Calculated properties

[rev-vdW-DF2] reaction 2 Ni(iPr-dad)2(g) + 2 SiHCl3(g) → Ni2Si(s) + 2 iPr-dad(g) + SiCl4(g) + 2 CH3CHCH2(g) + 2 CH2CCH2(g) + 4 HCN(g) + 4 H2(g) + 2 HCl(g), iPr-dad: 1,4-diisopropyl-1,4-diazabutadiene (remark: this method missed its lab check, putting depositions too far uphill): reaction energy from total electronic energies = 12.86 eV, free energy of reaction, ΔGr, at 200 °C and a partial pressure of 1 bar for each gas = 1.20 eV, free energy of reaction, ΔGr, at 300 °C and a partial pressure of 1 bar for each gas = -0.88 eV, free energy of reaction, ΔGr, at 400 °C and a partial pressure of 1 bar for each gas = -2.96 eV
[r2SCAN+rVV10] one Ir atom on a free-standing octahedral (1T) HfSe2 monolayer missing one Se atom from the upper face and a nearest Se atom from the lower face, where it lands (remark: the spin state depends on the k-mesh): Hirshfeld spin moment of Ir = 0.01 μB, total magnetisation = 1 μB
[RPBE-D3//r2SCAN+rVV10] SiMeCl3 adsorbed on amorphous HfO2 with 6.7 OH per nm², coverage 0.84 per nm², intact (remark: not checked against measurements; one small patch, and a learned potential made the glass; at best metastable, as a reacted form is lower in r2SCAN+rVV10; a bond of the surface opens): Ead (negative values indicate attraction to the surface) = -0.80 eV
[HSE06 on r2SCAN geometries] a-In–Ga–Zn–O with cation ratio In:Ga:Zn = 4:1:1, In atom (neighbours O at 2.11, 2.13, 2.15, 2.22 and 2.27 Å; H at 1.82 Å; nearest metal Zn at 3.17 Å; 1.82 Å from the defect) at interstitial H (charge -1; as H on metal; nearest metals In at 1.8 Å, In at 2.1 Å, Zn at 2.2 Å, Zn at 2.8 Å and Ga at 3.0 Å) (remark: such values missed their lab check, which had only other elements; a learned potential made the glass; the structure isn't a minimum in HSE06; usually not the lowest form at this charge): ¹¹⁵In quadrupolar coupling constant C_Q = 226 MHz, asymmetry parameter η of the electric field gradient tensor = 0.44
[RPBE//rev-vdW-DF2] the reaction cyclo[C(CH2CH3)CH2CH2CH2CH]* → cyclo[C(CH2CH3)CH2CH2CHCH]* + H* on Ru/Si-terminated CsCl-type RuSi(110) (remark: the reactant is unbound in this method, so this means little): Ea from the adsorbed reactant = 1.10 eV
[r²SCAN] low-density non-crystalline InGaZnO4 (mass density 4.75 g/cm³), O atom (bonded to 2 In and 2 Zn; 2.98 Å from the defect) at an O vacancy (charge 0; the missing O was bonded to 2 In, 1 Ga and 1 Zn; nearest metals Ga at 2.0 Å, Zn at 2.5 Å, In at 2.6 Å, In at 2.9 Å and Zn at 3.3 Å) (remark: such values missed their lab check; a learned potential made the glass; the sign means little, as η is near 1): electric quadrupole coupling constant C_Q of the O-17 nucleus = -2.55 MHz, asymmetry parameter η of the electric field gradient tensor = 0.94
[r2SCAN+rVV10] antipolar o-Hf0.5Zr0.5O2 (001) film (Pbca, freestanding, 6 cation layers thick), indexed on a 10.0 × 5.2 × 5.1 Å cell, Hf and Zr in alternate planes, with 5 H2O taken up on each face per 53 Å² cell (remark: not checked against measurements): avg. Bader charge of surface H2O (no cation bonds) = -0.01 e
[PBE0-D3(BJ)] gas-phase reaction Te(NMe2)2 + NH3 → Te(NH2)(NMe2) + HNMe2 (remark: not checked against measurements): ΔH_rxn at 298 K = 10.5 kJ mol⁻¹, reaction entropy change at 298 K, 1 bar = 28 J/(mol K)
[r2SCAN+rVV10] rock salt Al0.67Sc0.33N with In on 8.33% of the cation sites, stress-free, one quasi-random Al28Sc16In4N48 cell (remark: not checked against measurements): a = 4.269 angstrom
[ωB97M(2)//PBE0-D3(BJ)] gas-phase reaction SbH2(SH) → SbH2 + SH (remark: not checked against measurements): bond dissociation enthalpy at 298 K = 250.6 kJ mol⁻¹
[binary-encounter-Bethe (BEB) theory on Hartree-Fock orbitals with an ωB97M-V threshold] gaseous Pd(PF3)2, name: bis(trifluorophosphine)palladium (remark: not checked against measurements; Hartree-Fock's electronic state may differ from DFT's): Maxwell-averaged electron ionisation rate coefficient ⟨σv⟩ at Te = 2 eV = 2.5e-16 m³/s, Maxwell-averaged electron ionisation rate coefficient ⟨σv⟩ at Te = 3 eV = 2e-15 m³/s, Maxwell-averaged electron ionisation rate coefficient ⟨σv⟩ at Te = 5 eV = 1.3e-14 m³/s, Maxwell-averaged electron ionisation rate coefficient ⟨σv⟩ at Te = 10 eV = 7.7e-14 m³/s
[LAK on r2SCAN geometries] germanium-doped GaAs (F-43m) with a dopant concentration of 6.9×10²⁰ atoms/cm³ (3.12% of the gallium replaced), periodic array of neutral dopants, at the undoped r2SCAN lattice, no spin-orbit coupling (remark: not checked against measurements): rigid-band Fermi level above the CBM of the pristine host at the same electron density = 0.593 eV, rigid-band DOS at EF of the host at the same n-type carrier concentration = 4.2e+21 per eV per cm³